DFT results

- orthorhombic InGa₃NP₂As in No. 25, -1.5% equibiaxial strain in (001): GW (G₀W₀@r2SCAN) computed minimum vertical band gap 0.633 eV
- cubic Ti-Nb compound TiNb₂ in No. 227: r2SCAN average DOS within approximately ±0.2 eV of the Fermi level 2.003 states/eV per atom, ħω_p (directional average) 4.339 eV, ⟨ρλ⟩ (orientational average) 6.834 10⁻¹⁶ Ω m²
- Mg2Cd4TeSSe4 in C2/m, -1.5% biaxial strain in the (001) plane: LC-ωPBE (remark: doubtful) computed minimum vertical band gap 4.839 eV
- tetragonal Zr-Pt-Pd compound ZrPtPd₂ in No. 123: mBEEF heat of formation -1.01 eV/atom
- tetragonal magnesium cadmium zinc telluride (Mg₂Cd₃ZnTe₆) in No. 115: r2SCAN conduction-band effective mass 0.14 m_0
- monoclinic silver silicide (AgSi) in No. 11: PET-OMat-S (machine-learned potential) cell volume per atom 17.8 Å³/atom
- rhombohedral LaHBrI in No. 160: rVV10 frequency of the lowest Γ-point optical mode (negative values denote imaginary frequencies) 78.56 cm⁻¹
- SbInS3 in P21/m: HSE06 computed electronic band gap 1.32 eV
- monoclinic Na₄Hg₄TeSe₃ in No. 8: r2SCAN mean high-frequency relative permittivity 6.075, static refractive index n(0) averaged over directions 2.465
- orthorhombic yttrium scandium indium nitride (YScIn₂N₄) in No. 25: PET-OMat-S+D3(BJ) (machine-learned potential) heat of formation -0.93 eV/atom
- orthorhombic barium lead lutetium oxide (BaPbLu₄O₈) in No. 38, -3% equibiaxial strain in (001): HSE06 computed minimum vertical band gap 4.231 eV
- Ca2CoNi2 in C2/m: PBEsol (remark: not the ground state) total magnetic moment per atom 0.00 μ_B/atom